DFT results

At the LAK on r²SCAN geometries level, a Zn atom (bonded to 4 O; 1.91 Å from the defect) at an O vacancy (charge 0; the missing O was bonded to 4 Zn; nearest metals Zn at 1.5 Å, Zn at 1.6 Å, Zn at 1.9 Å, Zn at 2.2 Å and Zn at 3.1 Å) in amorphous gallium-zinc oxide (1:2 Ga:Zn) (remark: such values missed their lab check; a learned potential made the glass) shows a ⁶⁷Zn quadrupolar coupling constant C_Q of 14.8 MHz. At the HSE06 on r²SCAN geometries level, a Zn atom (bonded to 4 O at 1.86 to 2.05 Å) in amorphous phase of In-Ga-Zn-O with 2:1:3 cation stoichiometry (defect-free, quenched sample 4) (remark: such values missed their lab check; a learned potential made the glass) shows a ⁶⁷Zn quadrupolar coupling constant C_Q of 26.7 MHz. According to DFT (r2SCAN), a Zn atom (bonded to 4 O; 3.35 Å from the defect) (the higher in coupling of 2 such) at an O vacancy (charge 0; the missing O was bonded to 2 In and 2 Zn; nearest metals In at 1.7 Å, Zn at 1.9 Å, Zn at 2.1 Å, In at 2.9 Å and Zn at 3.2 Å) in amorphous indium-zinc oxide (1:5 In:Zn) (remark: such values missed their lab check; a learned potential made the glass; it may ionize in a larger cell) has a ⁶⁷Zn quadrupolar coupling constant C_Q of 15.8 MHz and a quadrupolar asymmetry of 0.04. At the LAK on r²SCAN geometries level, a Zn atom (bonded to 4 O; 2.35 Å from the defect) at interstitial H (charge +1; as a hydroxyl; nearest metals Zn at 2.4 Å, Zn at 2.4 Å, Zn at 2.6 Å, Zn at 2.6 Å and In at 2.6 Å) in amorphous indium-zinc oxide (1:3 In:Zn) (remark: such values missed their lab check; a learned potential made the glass) shows a ⁶⁷Zn quadrupolar coupling constant C_Q of -18.8 MHz. At the HSE06 on r²SCAN geometries level, a Zn atom (bonded to 4 O; 3.58 Å from the defect) at interstitial H (charge -1; as H on metal; nearest metals Zn at 1.6 Å, Ga at 1.9 Å, Ga at 2.9 Å, Ga at 2.9 Å and Ga at 3.0 Å) in amorphous gallium-zinc oxide (2:1 Ga:Zn) (remark: such values missed their lab check; a learned potential made the glass; usually not the lowest form at this charge) shows a ⁶⁷Zn quadrupolar coupling constant C_Q of 32.8 MHz. According to DFT (r2SCAN), a Zn atom (bonded to 4 O at 1.90 to 2.03 Å) in amorphous gallium-zinc oxide (1:1 Ga:Zn) (defect-free, quenched sample 5) (remark: such values missed their lab check; a learned potential made the glass) has a ⁶⁷Zn quadrupolar coupling constant C_Q of 26.1 MHz and a quadrupolar asymmetry of 0.38. According to HSE06 on r²SCAN geometries, a Zn atom (bonded to 3 O; to 4 O without the defect; 1.91 Å from the defect) at an O vacancy (charge 0; the missing O was bonded to 2 In and 2 Zn; nearest metals In at 1.5 Å, Zn at 1.9 Å, Zn at 2.4 Å, In at 2.5 Å and Zn at 2.9 Å) in amorphous In-Zn oxide (In:Zn = 1:2) (remark: such values missed their lab check; a learned potential made the glass; includes a lasting rearrangement of the glass) has a ⁶⁷Zn quadrupolar coupling constant C_Q of 14.4 MHz. At the DFT (r2SCAN) level, a Zn atom (bonded to 4 O; 3.90 Å from the defect) at interstitial H (charge +1; as a hydroxyl; nearest metals Ga at 2.4 Å, Zn at 2.6 Å, Zn at 2.6 Å, Ga at 2.8 Å and Zn at 3.1 Å) in amorphous phase of In-Ga-Zn-O with 1:3:6 cation stoichiometry (remark: such values missed their lab check; a learned potential made the glass) shows a ⁶⁷Zn quadrupolar coupling constant C_Q of 24.2 MHz and a quadrupolar asymmetry of 0.31. According to LAK on r²SCAN geometries, a Zn atom (bonded to 5 O; 3.73 Å from the defect) at an O vacancy (charge 0; the missing O was bonded to 2 Ga and 1 Zn; nearest metals Ga at 1.3 Å, Ga at 1.5 Å, Zn at 2.6 Å, Zn at 3.1 Å and Zn at 3.1 Å) in amorphous gallium-zinc oxide (1:5 Ga:Zn) (remark: such values missed their lab check; a learned potential made the glass) has a ⁶⁷Zn quadrupolar coupling constant C_Q of 29.3 MHz. At the HSE06 on r²SCAN geometries level, a Zn atom (bonded to 4 O; 3.92 Å from the defect) at interstitial H (charge -1; as H on metal; nearest metals In at 1.8 Å, Ga at 1.9 Å, Ga at 2.7 Å, Ga at 3.2 Å and In at 3.2 Å) in amorphous phase of In-Ga-Zn-O with 2:1:1 cation stoichiometry (remark: such values missed their lab check; a learned potential made the glass; the structure isn't a minimum in HSE06; usually not the lowest form at this charge; includes a lasting rearrangement of the glass) shows a ⁶⁷Zn quadrupolar coupling constant C_Q of -23.1 MHz. According to HSE06 on r²SCAN geometries, a Zn atom (bonded to 4 O; 3.28 Å from the defect) at an O vacancy holding one H (charge -1; as H on metal; the missing O was bonded to 4 Zn; nearest metals Zn at 1.8 Å, Zn at 1.9 Å, Zn at 2.1 Å, Zn at 2.1 Å and Ga at 3.5 Å) in amorphous phase of In-Ga-Zn-O with 5:1:6 cation stoichiometry (remark: such values missed their lab check; a learned potential made the glass; it may ionize in a larger cell; metals trap two of the electrons, and in HSE06 such forms are almost never as stable as charge +1) has a ⁶⁷Zn quadrupolar coupling constant C_Q of 21.3 MHz.